compound  space group  system  method  remark  isotropic part of the fluorine-19 hyperfine coupling [MHz]  ¹⁹F dipolar hyperfine coupling T (A∥ = A_iso + 2T) [MHz]
α-quartz SiO₂  P3₂21  vacant oxygen site adjacent to fluorine substituting for oxygen, charge 0, spin 1/2, about C1 symmetry, nucleus: F with 1 Si at 1.59 Å, part of the defect, 2.83 Å from the atom with the most spin  r²SCAN on HSE06 geometries  in a test radical the isotropic part was over 25% off the all-electron value  37.7  7.48